LDA gives ordered HgSe0.25S0.5Te0.25 in Pm a Hg4S3Te–Hg4Se3Te mixing energy (Amm2 endmembers as reference) of 4.404 meV per atom and a highest Gamma-point phonon wavenumber of the calculated cell of 260.5 1/cm.